DFT results

[PET-OMat-S (machine-learned potential)] Ge-III, Zn on a lattice site (Zn_Ge) (site 1 of 2), 1/48 substitution: substitution energy E_sub = 0.79 eV
[PET-OMat-S (machine-learned potential)] Au₂AgIn₂Sn (P-4m2, no. 115), Zn incorporated on the Au sublattice (Zn_Au), 1/8 substitution: substitution energy E_sub = 0.56 eV
[PET-MAD-S 1.6 (machine-learned potential)] Ga7PAs2Sb4 (Cm), S substituting for As (site 2 of 2), 1 in 6: substitution energy E_sub = 0.19 eV
[r2SCAN+rVV10+SOC] stannite Cu2ZnGeS4 (I-42m), Sn substituting for Zn, 1 in 4 (remark: doubtful: it includes the strain energy of another functional's geometry): substitution energy E_sub = 2.33 eV
[HSE06] BaYAgTe₃ (Cmcm, no. 63), Sr incorporated on the Ba sublattice (Sr_Ba), 1/6 substitution: substitution energy E_sub = 0.49 eV
[r2SCAN] T′-phase La₂CuO₄, Rh incorporated on the Cu sublattice (Rh_Cu), 1/5 substitution (remark: doubtful: the run may have ended in a false, metastable or unconverged electronic or spin state): substitution energy E_sub = 0.51 eV
[rVV10] Zr₃SSe₅ (P3m1, no. 156), Nb incorporated on the Zr sublattice (Nb_Zr) (site 1 of 3), 1/12 substitution: substitution energy E_sub = 2.12 eV
[r2SCAN+SOC] cubic Pt₃Al, Ga incorporated on the Al sublattice (Ga_Al), 1/8 substitution (remark: doubtful: it includes the strain energy of another functional's geometry): substitution energy E_sub = 1.04 eV
[HSE06] BaPd2P2 (Cmme), Ni substituting for Pd (4-fold site), 1 in 12 (remark: doubtful: the cell isn't fully relaxed): substitution energy E_sub = 0.39 eV
[r2SCAN] HfNbCr₄ (F-43m, no. 216), Co incorporated on the Cr sublattice (Co_Cr), 1/16 substitution: substitution energy E_sub = 0.10 eV
[PET-OMAD-S (machine-learned potential)] Ca₂Pd₄SnSi₃ (P-4m2, no. 115), In incorporated on the Sn sublattice (In_Sn), 1/4 substitution: substitution energy E_sub = 0.18 eV
[r2SCAN] delafossite CuInO2 (R-3m), Lu substituting for In, 1 in 7: substitution energy E_sub = -4.77 eV
[r2SCAN] Sr₃Fe₃Si₂SbO₁₄ (P321, no. 150), Ni incorporated on the Fe sublattice (Ni_Fe), 1/6 substitution (remark: not the ground state; doubtful: two programs disagree under PBEsol): substitution energy E_sub = 2.12 eV
[r2SCAN+D3(BJ)-ATM] 6H-ZnS, As incorporated on the Zn sublattice (As_Zn) (site 2 of 3), 1/24 substitution: substitution energy E_sub = 4.28 eV
[AM05] Cu₂HfP₂ (P-3m1, no. 164), Ta incorporated on the Hf sublattice (Ta_Hf), 1/6 substitution (remark: doubtful: it includes the strain energy of another functional's geometry): substitution energy E_sub = 1.92 eV
[HSE06] FeNiAu₂ (P4mm, no. 99), Pd incorporated on the Ni sublattice (Pd_Ni), 1/8 substitution (remark: doubtful: it includes the strain energy of another functional's geometry): substitution energy E_sub = -0.53 eV
[HSE06] CaCu₂O₃ (Pmmn, no. 59), Mg incorporated on the Ca sublattice (Mg_Ca), 1/8 substitution (remark: doubtful: it includes the strain energy of another functional's geometry): substitution energy E_sub = 0.90 eV
[r2SCAN+D3(BJ)] double perovskite MgLa₂GeO₆, Ba incorporated on the La sublattice (Ba_La), 1/6 substitution: substitution energy E_sub = 4.29 eV
[HSE06+D3(BJ)] In₅Ga₃Te₂Se₆ (P1, no. 1), Cl incorporated on the Se sublattice (Cl_Se) (site 3 of 6), 1/12 substitution (remark: doubtful: it includes the strain energy of another functional's geometry): substitution energy E_sub = 0.99 eV
[HSE06] TiVRhGa (F-43m, no. 216), Ag incorporated on the Rh sublattice (Ag_Rh), 1/8 substitution (remark: doubtful: it includes the strain energy of another functional's geometry): substitution energy E_sub = 3.88 eV
[HSE06] Ti3Sn (Pm-3m), Bi substituting for Ti, 1 in 24: substitution energy E_sub = 0.73 eV
[MACE-MPA-0 (machine-learned potential)] Ba₂LaRhO₆ (Fm-3m, no. 225), N incorporated on the O sublattice (N_O), 1/18 substitution: substitution energy E_sub = 4.10 eV
[HSE06] MgY₂ScC (P4/mmm, no. 123), Cd incorporated on the Sc sublattice (Cd_Sc), 1/6 substitution: substitution energy E_sub = 1.11 eV
[r2SCAN] Li₇TaO₆ (R3, no. 146), Fe incorporated on the Li sublattice (Fe_Li) (site 1 of 3), 1/28 substitution (remark: doubtful: the run may have ended in a false, metastable or unconverged electronic or spin state): substitution energy E_sub = 4.56 eV